Simulation summary

With r²SCAN, we obtain for Cr3GaN (chromium gallium nitride) [P2_1/m] a mean Bader charge (Cr) of 0.79 e, a mean Bader charge (Ga) of -0.72 e and a mean Bader charge (N) of -1.64 e.
With r²SCAN+rVV10, we obtain for K2Mg2InCl7 (potassium magnesium indium chloride) [I4/mmm] a mean Bader charge (K) of 0.88 e, a mean Bader charge (Mg) of 1.74 e, a mean Bader charge (In) of 0.84 e and a mean Bader charge (Cl) of -0.87 e.
With r²SCAN, we obtain for La3Cu2Au intermetallic [P-3m1] a mean Bader charge (La) of 1.32 e, a mean Bader charge (Cu) of -1.13 e and a mean Bader charge (Au) of -1.69 e.
Calculations on Nb4VW5 intermetallic [P4/mmm] with r²SCAN yield a mean Bader charge (Nb) of 0.67 e, a mean Bader charge (V) of 0.76 e and a mean Bader charge (W) of -0.69 e.
With r²SCAN, we obtain for Ba2BiCmO6 [P2_1/c] a mean Bader charge (Ba) of 1.59 e, a mean Bader charge (Bi) of 2.53 e, a mean Bader charge (Cm) of 2.10 e and a mean Bader charge (O) of -1.30 e.
With r²SCAN, we obtain for Y3Os8B6 [Fmmm] a mean Bader charge (Y) of 1.76 e, a mean Bader charge (Os) of -0.46 e and a mean Bader charge (B) of -0.27 e.
With r²SCAN+rVV10, we obtain for C5H5ClCuN3O2 [P2_1/c] a mean Bader charge (Cu) of 0.64 e, a mean Bader charge (C) of 0.40 e, a mean Bader charge (O) of -0.52 e, a mean Bader charge (N) of -0.77 e, a mean Bader charge (H) of 0.27 e and a mean Bader charge (Cl) of -0.66 e.
Calculations on Sc3MoRu4 intermetallic [R-3m] with r²SCAN yield a mean Bader charge (Sc) of 1.51 e, a mean Bader charge (Mo) of 0.61 e and a mean Bader charge (Ru) of -1.28 e.
Calculations on TaNb6Ge (tantalum niobium germanide) [R-3m] with r²SCAN yield a mean Bader charge (Ta) of -0.12 e, a mean Bader charge (Nb) of 0.20 e and a mean Bader charge (Ge) of -1.06 e.
Calculations on Hf5ZrFe6 [Cmmm] with r²SCAN yield a mean Bader charge (Hf) of 1.27 e, a mean Bader charge (Zr) of 1.30 e and a mean Bader charge (Fe) of -1.27 e.
Calculations on CaCuAl4 intermetallic [Cmcm] with r²SCAN yield a mean Bader charge (Ca) of 1.28 e, a mean Bader charge (Cu) of -2.89 e and a mean Bader charge (Al) of 0.40 e.
Calculations on Fe3Al [I4/mmm] with r²SCAN yield a mean Bader charge (Fe) of -0.49 e and a mean Bader charge (Al) of 1.46 e.
Calculations on LaPt6B2 (lanthanum platinum boride) [P6/mmm] with r²SCAN yield a mean Bader charge (La) of 1.76 e, a mean Bader charge (Pt) of -0.46 e and a mean Bader charge (B) of 0.49 e.
With r²SCAN, we obtain for TiMo2NiP4 (titanium molybdenum nickel phosphide) [P-3m1] a mean Bader charge (Ti) of 1.43 e, a mean Bader charge (Mo) of 0.89 e, a mean Bader charge (Ni) of 0.21 e and a mean Bader charge (P) of -0.85 e.
Calculations on Cr2Ni9Pd intermetallic [P4/mmm] with r²SCAN yield a mean Bader charge (Cr) of 0.84 e, a mean Bader charge (Ni) of -0.14 e and a mean Bader charge (Pd) of -0.39 e.
With r²SCAN+rVV10, we obtain for Cu2Ga2Se7Cl8 [C2/c] a mean Bader charge (Cu) of 0.56 e, a mean Bader charge (Ga) of 1.65 e, a mean Bader charge (Se) of 0.05 e and a mean Bader charge (Cl) of -0.60 e.
With r²SCAN, we obtain for NaCuUSe4 (sodium copper uranium selenide) [P2_1/m] a mean Bader charge (Na) of 0.88 e, a mean Bader charge (Cu) of 0.38 e, a mean Bader charge (U) of 1.97 e and a mean Bader charge (Se) of -0.81 e.
Calculations on SrMn5Cl12 (strontium manganese chloride) [C2/m] with r²SCAN+U+rVV10 yield a mean Bader charge (Sr) of 1.61 e, a mean Bader charge (Mn) of 1.45 e and a mean Bader charge (Cl) of -0.74 e.
Calculations on NiMn2Se3 [P21/m] with r²SCAN+rVV10 yield a mean Bader charge (Ni) of 0.25 e, a mean Bader charge (Mn) of 1.12 e and a mean Bader charge (Se) of -0.83 e.
Calculations on Li4US5 (lithium uranium sulfide) [I4/m] with r²SCAN yield a mean Bader charge (Li) of 0.90 e, a mean Bader charge (U) of 2.18 e and a mean Bader charge (S) of -1.16 e.
Calculations on ZrRuPt2 intermetallic [P4/mmm] with r²SCAN yield a mean Bader charge (Zr) of 1.82 e, a mean Bader charge (Ru) of -0.23 e and a mean Bader charge (Pt) of -0.80 e.
With r²SCAN, we obtain for Sr3RuO6 (strontium ruthenium oxide) [R-3] a mean Bader charge (Sr) of 1.61 e, a mean Bader charge (Ru) of 2.26 e and a mean Bader charge (O) of -1.18 e.
With r²SCAN, we obtain for La4Co3 intermetallic [R-3m] a mean Bader charge (La) of 1.00 e and a mean Bader charge (Co) of -1.33 e.
Calculations on SrNiRhSn2 intermetallic [P4/nmm] with r²SCAN yield a mean Bader charge (Sr) of 1.39 e, a mean Bader charge (Ni) of -0.65 e, a mean Bader charge (Rh) of -0.78 e and a mean Bader charge (Sn) of 0.02 e.